First-principles data

With r²SCAN on r²SCAN+rVV10 geometries, we obtain for an unsupported (001) thin film of brookite-phase TiO2 with 6 cation layers (indexed on a 9.2 × 5.4 × 5.1 Å cell, with 2 × (O replaced by NH) on each face per 50 Å² cell) (remark: not checked against measurements; sensitive to the arrangement of H) a magnitude of the difference between its faces' vacuum levels of 0.01 eV. With PBEsol on r²SCAN+rVV10 geometries, we obtain for an isolated slab with 5 metal-atom layers built from bulk P21/c Hf0.5Zr0.5O2 in the (111) orientation (Hf and Zr in alternate planes, with 1 NH3 taken up on each face per 49 Å² cell) (remark: not checked against measurements; sensitive to the arrangement of H) a magnitude of the difference between its faces' vacuum levels of 0.02 eV. With r²SCAN on r²SCAN+rVV10 geometries, we obtain for a free-standing (110) film of 8 cation layers cut from polar orthorhombic (Pca21) HfO2 (polar axis c, with 3 HF taken up on each face per 36 Å² cell) (remark: not checked against measurements; sensitive to the arrangement of H) a magnitude of the difference between its faces' vacuum levels of 0.00 eV. With LDA on r²SCAN+rVV10 geometries, we obtain for a free-standing (01-11) film of 6 cation layers cut from hexagonal (P-3m1) La2O3 (indexed on a 3.9 × 3.9 × 6.1 Å cell, 2×1 cell, with 1 NH3 taken up on each face per 55 Å² cell) (remark: not checked against measurements; sensitive to the arrangement of H) a magnitude of the difference between its faces' vacuum levels of 0.00 eV. Calculations on a free-standing (111) film of 5 cation layers cut from cubic P-43m ZrO2 (with 2 H2O taken up on each face per 45 Å² cell) with PBEsol on r²SCAN+rVV10 geometries (remark: not checked against measurements; the film left that phase as it relaxed, and what it became depends on the search; sensitive to the arrangement of H) yield a magnitude of the difference between its faces' vacuum levels of 0.19 eV. With r²SCAN on r²SCAN+rVV10 geometries, we obtain for a (110)-cut slab of B1-MgO (Fm-3m) with 10 cationic layers and vacuum on both sides (2×2 cell, with 1 NH3 taken up on each face per 50 Å² cell) (remark: not checked against measurements; sensitive to the arrangement of H) a magnitude of the difference between its faces' vacuum levels of 0.00 eV. Calculations on a free-standing (110) film of 4 cation layers cut from rutile (P42/mnm) GeO2 (2×1 cell, with 5 H2O taken up on each face per 36 Å² cell) with r²SCAN+rVV10 (remark: not checked against measurements; some molecules are loosely bound and turn easily; sensitive to the arrangement of H) yield a magnitude of the difference between its faces' vacuum levels of 0.00 eV and a change in ionisation energy from the bare film (from the bulk band edge, mean of both faces) of -3.00 eV. With PBEsol on r²SCAN+rVV10 geometries, we obtain for a free-standing (100) film of 6 cation layers cut from cubic (fluorite, Fm-3m) CeO2 (with 1 H2O taken up on each face per 29 Å² cell) (remark: not checked against measurements; sensitive to the arrangement of H) a magnitude of the difference between its faces' vacuum levels of 0.00 eV. Calculations on a (10-10) slab in vacuum with 6 cation layers cleaved from bulk wurtzite GaN (space group P6_3mc) (2×1 cell, with 2 HF taken up on each face per 33 Å² cell) with r²SCAN+rVV10 (remark: not checked against measurements; sensitive to the arrangement of H) yield a magnitude of the difference between its faces' vacuum levels of 0.01 eV and a change in ionisation energy from the bare film (from the bulk band edge, mean of both faces) of 1.92 eV. Calculations on a (11-20) slab in vacuum with 10 cation layers cleaved from bulk wurtzite ZnO (space group P6_3mc) (with 3 H2O taken up on each face per 29 Å² cell) with LDA on r²SCAN+rVV10 geometries (remark: not checked against measurements; some molecules are loosely bound and turn easily; sensitive to the arrangement of H) yield a magnitude of the difference between its faces' vacuum levels of 0.01 eV. Calculations on a (10-10) slab in vacuum with 6 cation layers cleaved from bulk wurtzite AlN (space group P6_3mc) (2×1 cell, with 3 HF taken up on each face per 31 Å² cell) with LDA on r²SCAN+rVV10 geometries (remark: not checked against measurements; some molecules are loosely bound and turn easily; sensitive to the arrangement of H) yield a magnitude of the difference between its faces' vacuum levels of 0.00 eV. Calculations on C2/m β-Ga2O3 as a free-standing (-201) film of 6 cation layers (indexed on a 12.2 × 3.0 × 5.8 Å cell, 2×1 cell, with 2 H2O taken up on each face per 45 Å² cell) with r²SCAN+rVV10 (remark: not checked against measurements; sensitive to the arrangement of H) yield a magnitude of the difference between its faces' vacuum levels of 0.01 eV and a change in ionisation energy from the bare film (from the bulk band edge, mean of both faces) of -0.32 eV. With r²SCAN+rVV10, we obtain for a free-standing SnO2(101) thin film (rutile, P42/mnm, 6 cation layers) (with 1 HF taken up on each face per 27 Å² cell) (remark: not checked against measurements; sensitive to the arrangement of H) a magnitude of the difference between its faces' vacuum levels of 0.00 eV and a change in ionisation energy from the bare film (from the bulk band edge, mean of both faces) of 0.61 eV. With r²SCAN on r²SCAN+rVV10 geometries, we obtain for a free-standing (11-20) film of 6 cation layers cut from α (corundum, R-3c) Al2O3 (indexed on a 4.8 × 4.8 × 13.0 Å cell, with 4 H2O taken up on each face per 36 Å² cell) (remark: not checked against measurements; some molecules are loosely bound and turn easily; sensitive to the arrangement of H) a magnitude of the difference between its faces' vacuum levels of 0.52 eV.